Simulation summary

- RuPb2 (I4/mcm, No. 140), at 6 GPa: PBEsol+DMFT largest lasting moment of a d shell in the paramagnet 0.175 μB, largest instantaneous moment of a d shell 1.481 μB, mass enhancement of the quasiparticles 1.197
- L12 NbRh3, -1% biaxial strain in the (111) plane: HISS computed band gap 0.0 eV
- Al2CO (P-4m2, No. 115), -2% biaxial strain in the (001) plane: TM energy relative to the unstrained cell 6.284 meV/atom, mean in-plane stress, positive in tension -4.581 GPa
- MnCoPtNi (Pmmm, No. 47), -0.75% biaxial strain in the (001) plane: r2SCAN lattice constant a 3.686 Å, lattice constant b 3.714 Å, lattice constant c 3.737 Å, density 11.93 g/cm³, mean distance to the nearest neighbour 2.616 Å, shortest distance from Co to its first shell of neighbours 2.616 Å